## α-quartz SiO2 [P3221], F on O's site next to P on Si's site, charge +1, spin 1/2, about C1 symmetry, nucleus: O with 1 P at 1.54 Å and 1 Si at 1.69 Å, 1.54 Å from the atom with the most spin
HSE06 results
remark: this charge is never the stable one
Np↑ − Np↓ in the atom's PAW sphere: 0.088 electrons

## wurtzite GaN [P63mc], Al on Ga's site next to interstitial N, charge +1, spin 1, about Cs symmetry, nucleus: N with 1 N at 1.26 Å and 2 Ga at 1.96 Å, part of the defect and with the most spin
HSE06 results
Np↑ − Np↓ in the atom's PAW sphere: 0.553 electrons

## monoclinic ZnGaInO₄ [P2/m], In monovacancy, Ga and Zn ordered in rows, charge -1, spin 1, on the In site with 6 O at a mean 2.19 Å, about C2h symmetry, nucleus: O with 1 Zn at 2.02 Å and 2 In at 2.23 Å, with the most spin, mean of 2 alike
HSE06 results
remark: this charge is never the stable one
Np↑ − Np↓ in the atom's PAW sphere: 0.724 electrons

## baddeleyite-type HfO₂, vacancy-In pair (V_O–In_Hf), charge +2, spin 1/2, on the O site with 3 Hf at a mean 2.08 Å, about C1 symmetry, nucleus: O with 2 Hf at 2.03 to 2.16 Å and 1 In at 2.12 Å, 2.67 Å from the atom with the most spin
HSE06 results
Np↑ − Np↓ in the atom's PAW sphere: 0.054 electrons

## anatase TiO2 [I41/amd], Fe on Ti's site, charge +2, spin 2, about Cs symmetry, nucleus: O with 1 Fe at 1.90 Å and 2 Ti at 2.16 to 2.33 Å, 1.9 Å from the atom with the most spin
HSE06 results
remark: a lower, rearranged state exists
Np↑ − Np↓ in the atom's PAW sphere: 0.706 electrons

## monoclinic ZrHfO₄ [Pc], vacancy-Al pair (V_O–Al_Hf), polar orthorhombic phase, Hf and Zr in alternate (001) planes, charge +2, spin 1/2, on the O site with 2 Hf and 2 Zr at a mean 2.19 Å, about C1 symmetry, nucleus: O with 1 Al at 1.94 Å, 1 Zr at 2.36 Å and 1 Hf at 2.50 Å, with the most spin
HSE06 results
Np↑ − Np↓ in the atom's PAW sphere: 0.627 electrons

## β-Si₃N₄, C-B pair (C_Si–B_Si), charge 0, spin 1/2, about C1 symmetry, nucleus: N with 3 Si at 1.74 to 1.75 Å, 2.76 Å from the atom with the most spin
HSE06 results
Np↑ − Np↓ in the atom's PAW sphere: 0.049 electrons

## zircon-type HfSiO₄, Si on the Hf site, charge +1, spin 1/2, about C1 symmetry, nucleus: O with 1 Si at 1.63 Å and 2 Hf at 2.13 to 2.24 Å, 2.65 Å from the atom with the most spin
HSE06 results
remark: a lower, rearranged state exists
Np↑ − Np↓ in the atom's PAW sphere: 0.033 electrons

## rutile SnO₂ [P4₂/mnm], Sn monovacancy, charge -1, spin 1/2, about C1 symmetry, nucleus: O with 3 Sn at 2.05 to 2.09 Å, 2.57 Å from the atom with the most spin
HSE06 results
remark: the state is in doubt
Np↑ − Np↓ in the atom's PAW sphere: 0.028 electrons

## sapphire (Al₂O₃), vacancy-Ge pair (V_O–Ge_Al), charge -2, spin 1/2, about C1 symmetry, nucleus: O with 3 Al at 1.77 to 1.85 Å, 2.41 Å from the atom with the most spin
HSE06 results
Np↑ − Np↓ in the atom's PAW sphere: 0.063 electrons

## ZnO, N replacing O, charge +1, spin 1, about C1 symmetry, nucleus: O with 4 Zn at 1.92 to 2.00 Å, 3.18 Å from the atom with the most spin
HSE06 results
remark: this charge is never the stable one
Np↑ − Np↓ in the atom's PAW sphere: 0.044 electrons

## 4H-SiC, O-vacancy pair (Oᵢ–V_Si), 4H polytype, charge +1, spin 1/2, on the hexagonal site of Si, about Cs symmetry, nucleus: O with 3 C at 1.65 to 1.66 Å, part of the defect, 2.6 Å from the atom with the most spin
HSE06 results
remark: a lower, rearranged state exists
Np↑ − Np↓ in the atom's PAW sphere: 0.016 electrons